Simulation summary

Ta5NbN6 in Pmm2, O substituting for N (site 3 of 4), 1 in 12
functional: r2SCAN+rVV10
remark: doubtful: it includes the strain energy of another functional's geometry
substitution energy: -0.54 eV

AlGa2P2As in P3m1, No. 156, silicon incorporated on the arsenic sublattice (Si_As), 1 in every 4 substituted
functional: GGA-PBE
substitution energy: 1.50 eV

GeBi2Te4 in R-3m, No. 166, tin incorporated on the bismuth sublattice (Sn_Bi), 1 in every 8 substituted
functional: LDA
remark: doubtful: it includes the strain energy of another functional's geometry
substitution energy: 0.02 eV

ordered Sc0.5In0.5N in R-3m, No. 166, oxygen incorporated on the nitrogen sublattice (O_N), +1.2% equibiaxial strain in (0001) ∥ cubic {111}, replacing 1 in every 14
functional: GGA-PBEsol
substitution energy: -1.79 eV

Ag6AlBi intermetallic in Pmm2, No. 25, magnesium incorporated on the aluminum sublattice (Mg_Al), 1 in every 4 substituted
functional: MACE-MPA-0 (machine-learned potential)
substitution energy: -0.51 eV

B20 RuSi, germanium incorporated on the silicon sublattice (Ge_Si), 1 in every 16 substituted
functional: LDA
remark: doubtful: it includes the strain energy of another functional's geometry
substitution energy: 0.84 eV

ordered Zr0.25Ti0.75Si in Pm, No. 6, hafnium incorporated on the zirconium sublattice (Hf_Zr), 1 in every 4 substituted
functional: LAK
remark: doubtful: it includes the strain energy of another functional's geometry
substitution energy: 0.18 eV

SnSi4Ge5 in I-4m2, Al substituting for Si (site 1 of 2), 1 in 12
functional: r²SCAN
substitution energy: 0.13 eV

ordered In0.5Al0.25Ga0.25As0.75Sb0.25 in Pmm2, No. 25, tin incorporated on the indium sublattice (Sn_In), 1 in every 8 substituted
functional: BLYP
remark: doubtful: it includes the strain energy of another functional's geometry
substitution energy: 0.90 eV

ordered Sn0.375Si0.125Ge0.5 in Cm, No. 8, aluminum incorporated on the tin sublattice (Al_Sn) (site 1 of 3), 1 in every 12 substituted
functional: PET-MAD-S 1.6 (machine-learned potential)
substitution energy: -0.12 eV

rock-salt ZrN in Fm-3m, B substituting for N, 1 in 16
functional: r2SCAN+rVV10
remark: doubtful
substitution energy: 2.34 eV

Janus SnSSe, bromine incorporated on the sulfur sublattice (Br_S), 1 in every 9 substituted
functional: r2SCAN+rVV10
remark: doubtful: it includes the strain energy of another functional's geometry
substitution energy: -0.06 eV

ordered W0.8Mo0.2Si2 in Fmmm, No. 69, titanium incorporated on the tungsten sublattice (Ti_W) (site 1 of 2), 1 in every 12 substituted
functional: GGA-PBEsol
substitution energy: -0.33 eV

hafnium niobium aluminum carbide HfNbAlC in P-3m1, No. 164, boron incorporated on the carbon sublattice (B_C) (next to 6 Hf), 1 in every 8 substituted
functional: r2SCAN+SOC
remark: doubtful: it includes the strain energy of another functional's geometry
substitution energy: 1.55 eV

Pt2CuAl2 in P3m1, Ru substituting for Pt (next to 5 Al, 3 Cu and 3 Pt), 1 in 12
functional: LDA
remark: doubtful: it includes the strain energy of another functional's geometry
substitution energy: 1.57 eV

ordered Cd0.8Zn0.2Te in Cm, No. 8, antimony incorporated on the tellurium sublattice (Sb_Te) (site 5 of 5), 1 in every 15 substituted
functional: LDA
remark: doubtful: it includes the strain energy of another functional's geometry
substitution energy: 1.41 eV

ordered W0.5Mo0.5C in P-3m1, No. 164, boron incorporated on the carbon sublattice (B_C), 1 in every 18 substituted
functional: LDA
substitution energy: 0.31 eV

titanium platinum selenide TiPtSe4 in P-3m1, No. 164, scandium incorporated on the titanium sublattice (Sc_Ti), 1 in every 4 substituted
functional: r2SCAN+rVV10
remark: doubtful: it includes the strain energy of another functional's geometry
substitution energy: -1.09 eV

ordered Hf0.5Zr0.5Se2 in P-3m1, No. 164, phosphorus incorporated on the selenium sublattice (P_Se) (site 4 of 4), 1 in every 24 substituted
functional: MACE-MPA-0+D3(BJ) (machine-learned potential)
substitution energy: 1.87 eV

WGeSi in I4mm, No. 107, zinc incorporated on the germanium sublattice (Zn_Ge), 1 in every 9 substituted
functional: rev-vdW-DF2
remark: doubtful: it includes the strain energy of another functional's geometry
substitution energy: -0.02 eV

scandium gallium aluminum oxide ScGa2AlO6 in R3, No. 146, germanium incorporated on the aluminum sublattice (Ge_Al), 1 in every 4 substituted
functional: GGA-PBEsol
substitution energy: 5.51 eV

δ-Al3Pd2, cadmium incorporated on the aluminum sublattice (Cd_Al) (6-fold site), 1 in every 18 substituted
functional: rSCAN
remark: doubtful: it includes the strain energy of another functional's geometry
substitution energy: 1.34 eV

copper aluminum tin oxide CuAlSn2O6 in R3, No. 146, zinc incorporated on the aluminum sublattice (Zn_Al), 1 in every 4 substituted
functional: GGA-PBE
substitution energy: 3.36 eV

InGaAl2N4 in I-4, Ge substituting for Al (site 2 of 2), 1 in 8
functional: PBE+D3(BJ)
remark: doubtful: it includes the strain energy of another functional's geometry
substitution energy: 3.74 eV

GeTiO3, lithium incorporated on the germanium sublattice (Li_Ge) in a sheet, 1 in every 6 substituted
functional: GGA-PBEsol
substitution energy: -0.90 eV

ordered Sn0.5Si0.5SSe in C2, No. 5, gallium incorporated on the silicon sublattice (Ga_Si), 1-in-5 doping, with +3% equibiaxial strain parallel to (001), a {110} plane of the underlying tetragonal lattice
functional: SevenNet-0 (machine-learned potential)
substitution energy: 0.47 eV

SiC in P3m1, No. 156, nitrogen incorporated on the carbon sublattice (N_C) (site 5 of 5), 1 in every 20 substituted
functional: GGA-PBE
substitution energy: 0.06 eV

niobium tungsten sulfide NbWS4 in R3m, No. 160, tantalum incorporated on the niobium sublattice (Ta_Nb), 1 in every 4 substituted
functional: vdW-DF-cx
remark: doubtful: it includes the strain energy of another functional's geometry
substitution energy: 0.04 eV

Mg3S2Se in P-3m1, No. 164, arsenic incorporated on the selenium sublattice (As_Se), 1 in every 4 substituted
functional: MACE-MPA-0+D3(BJ) (machine-learned potential)
substitution energy: 2.07 eV

ordered In0.5Al0.5N in P3m1, No. 156, silicon incorporated on the indium sublattice (Si_In), 1 in every 9 substituted
functional: GGA-PBEsol
remark: doubtful: it includes the strain energy of another functional's geometry
substitution energy: -2.43 eV

Ag in Fm-3m, Cd substituting for Ag, 1 in 27
functional: BLYP
remark: doubtful
substitution energy: -0.29 eV

ruthenium iridium oxide RuIrO4 in Cmmm, No. 65, nitrogen incorporated on the oxygen sublattice (N_O) (next to 2 Ir and 1 Ru), 1-in-16 doping, with -1.5% equibiaxial strain parallel to (100), a {110} plane of the underlying tetragonal lattice
functional: GGA-PBEsol
substitution energy: 1.97 eV